Computed values

Task: estimate the HISS result for hexagonal Ti$_{2}$NiAl$_{3}$ (#194) (remark: doubtful).
Answer: magnetic moment 0.5 Bohr magnetons per atom

Q: What does DFT (r2SCAN) give for hexagonal Y$_{6}$FeSn$_{2}$(10$\bar{1}$0) (#189) (film thickness 13.9 Å)?
A: The magnetic moment is 0.1 Bohr magnetons per atom.

Q: What does r2SCAN+rVV10 give for monoclinic Ir$_{8}$Rh$_{2}$Co(100) (#12) (film thickness 13.2 Å)?
A: The magnetic moment is 0.3 Bohr magnetons per atom.

Q: What does OFR2 give for rhombohedral Sc$_{2}$MnMoO$_{6}$ (#146)?
A: The magnetic moment is 0.5 Bohr magnetons per atom.

Task: estimate the rev-vdW-DF2 result for tolbachite (copper dichloride).
Answer: magnetic moment 0.3 Bohr magnetons per atom

Task: estimate the DFT (r2SCAN) result for tetragonal Co$_{2}$WSi$_{2}$(100) (#139) (film thickness 3.5 Å).
Answer: magnetic moment 0.6 Bohr magnetons per atom

Task: estimate the DFT-PBEsol result for hexagonal YFe$_{6}$Si$_{6}$ (#191).
Answer: magnetic moment 0.5 Bohr magnetons per atom

Q: What does HISS give for a (11$\bar{2}$0) slab of rhombohedral V$_{2}$S$_{3}$ (divanadium trisulfide) (#167) (film thickness 8.4 Å)?
A: The magnetic moment is 0.8 Bohr magnetons per atom.

Task: estimate the HISS result for Cs2RbFeF6 (Fm-3m).
Answer: magnetic moment 0.5 Bohr magnetons per atom

Q: What does DFT (r2SCAN) give for monoclinic Cs$_{3}$KNiO$_{4}$ (#8)?
A: The magnetic moment is 0.2 Bohr magnetons per atom.

Task: estimate the HISS result for orthorhombic Mg$_{2}$NiCoSb$_{2}$ (#72).
Answer: magnetic moment 0.3 Bohr magnetons per atom

Task: estimate the DFT (LDA) result for tetragonal MnCo$_{5}$(101) (#123) (film thickness 7.1 Å) (remark: doubtful).
Answer: magnetic moment 1.2 Bohr magnetons per atom

Task: estimate the BEEF-vdW result for rhombohedral europium oxide fluoride(0001) (film thickness 6.4 Å).
Answer: magnetic moment 2.0 Bohr magnetons per atom

Task: estimate the PBEsol+SOC result for rhombohedral CoPtNiAl (#160).
Answer: magnetic moment 0.4 Bohr magnetons per atom

Q: What does optB86b-vdW give for Fe3As (P63/mmc)?
A: The magnetic moment is 1.5 Bohr magnetons per atom.

Q: What does PBEsol+SOC give for monoclinic Co$_{2}$Ni$_{3}$Al$_{2}$ (#12)?
A: The magnetic moment is 0.4 Bohr magnetons per atom.